DFT results

| compound | symmetry | system | theory | remark | spin-up minus spin-down electron count in the atom's Voronoi cell [electrons] |
|---|---|---|---|---|---|
| 3C-SiC | - | Cl atom occupying a C lattice site, 3C polytype, charge +2, spin 1/2, about Td symmetry, nucleus: C with 4 Si at 1.88 to 1.89 Å, 3.27 Å from the atom with the most spin, mean of 12 alike | r2SCAN on HSE06 geometries | the cell is far too small for this state | 0.003 |
| zinc-blende SiGe | F-43m | vacancy of Si next to interstitial H, an ordered alloy, charge 0, spin 1/2, about Cs symmetry, nucleus: Ge with 3 Si at 2.39 to 2.40 Å, with the most spin | PBEsol on HSE06 geometries | - | 0.293 |
| diamond cubic Si | - | substitutional Se impurity, charge +1, spin 1/2, about Td symmetry, nucleus: Si with 4 Si at 2.34 to 2.36 Å, 2.34 Å from the atom with the most spin, mean of 12 alike | PBEsol on HSE06 geometries | - | 0.009 |
| alpha-Al2O3 | R-3c | Cl atom occupying an O lattice site complexed with a vacancy on the Al sublattice, charge +1, spin 1/2, about C1 symmetry, nucleus: Al with 6 O at 1.80 to 1.98 Å, 1.92 Å from the atom with the most spin | PBEsol on HSE06 geometries | the ground state is unsure | -0.002 |
| β-Si3N4 | P63/m | Fe on Si's site, charge 0, spin 2, about Cs symmetry, nucleus: Si with 4 N at 1.73 to 1.74 Å, 3.02 Å from the atom with the most spin | DD-PBE0 on HSE06 geometries | the ground state is unsure | 0.007 |
| m-HfO2 | - | vacancy on the O sublattice complexed with a vacancy on the O sublattice, charge -1, spin 1/2, on the O site with 4 Hf at a mean 2.20 Å and the O site with 4 Hf at a mean 2.20 Å, about Ci symmetry, nucleus: Hf with 5 O at 2.05 to 2.25 Å, with the most spin, mean of 2 alike | r2SCAN on HSE06 geometries | - | 0.269 |
| InGaZnO4 | P2/m | Mn atom occupying a Ga lattice site, Ga and Zn ordered in rows, charge +2, spin 1, about Cs symmetry, nucleus: In with 6 O at 2.13 to 2.28 Å, 3.61 Å from the atom with the most spin, mean of 2 alike | r2SCAN on HSE06 geometries | - | 0.003 |
| quartz (SiO2) | P3221 | C atom occupying a Si lattice site complexed with a Sn atom occupying a Si lattice site, charge +1, spin 1/2, about C1 symmetry, nucleus: Sn with 4 O at 1.88 to 1.99 Å, part of the defect, 3.41 Å from the atom with the most spin | DFT-HSE06 | - | 0.000 |
| zinc-blende GaP | F-43m | vacancy of P, charge 0, spin 1/2, about Cs symmetry, nucleus: P with 4 Ga at 2.35 to 2.37 Å, 2.35 Å from the atom with the most spin, mean of 2 alike | DD-PBE0 on HSE06 geometries | this charge is never the stable one | 0.039 |
| rutile SnO2 | P42/mnm | vacancy on the Sn sublattice complexed with a H interstitial, charge -2, spin 1/2, about C1 symmetry, nucleus: Sn with 6 O at 1.94 to 2.13 Å, 2.1 Å from the atom with the most spin | r2SCAN on HSE06 geometries | - | -0.006 |